First-principles data

Task: estimate the PET-OMat-S (machine-learned potential) result for tetragonal Hf2NiRh [P4/mmm].
Answer: lowest zone-center optical phonon frequency (negative if imaginary) 75.51 cm-1

Q: What does r²SCAN+D3(BJ) give for triclinic NaC9H7O7 [P-1] (-1.5% uniaxial strain along [001])?
A: The lowest zone-center optical phonon frequency (negative if imaginary) is 56.55 cm-1, the mean high-frequency relative permittivity is 2.680 and the static refractive index n(0) averaged over directions is 1.637.

Q: What does PBEsol give for CsSrH3 [Pm-3m] (-1% uniaxial strain along [001])?
A: The lowest zone-center optical phonon frequency (negative if imaginary) is 64.95 cm-1, the mean high-frequency relative permittivity is 3.464, the static refractive index n(0) averaged over directions is 1.861 and the optical anisotropy Δn (n_e − n_o) is -0.002.

Task: estimate the PBEsol result for HfZrN2O [I4mm].
Answer: lowest zone-center optical phonon frequency (negative if imaginary) 168.0 cm-1